monoclinic hafnium dioxide [No. 14], Cd_Hf center, charge -1, spin 1/2, about C1 symmetry, nucleus: O with 3 Hf at 2.07 to 2.15 Å, 2.39 Å from the atom with the most spin; HSE06 hybrid DFT (remark: this charge is never the stable one); ¹⁷O Fermi contact term: -32.1 MHz; axial component of the ¹⁷O hyperfine tensor, (A∥ − A_iso)/2: -30.9 MHz; eQV_zz/h at the ¹⁷O nucleus: -2.49 MHz; quadrupole asymmetry parameter: 0.47; Voronoi spin population of the atom: 0.184 electrons; l = 0 projected spin population in the atom's PAW sphere: 0.005 electrons